CsSbSe₂ in R3m by DFT (r2SCAN) => ΔEf -0.8 eV atom⁻¹